Simulation summary

Sc6CN2(001) (space group C2/m), terminated by half a plane of N over Sc, Sc and N
functional: r²SCAN
work function: 3.46 eV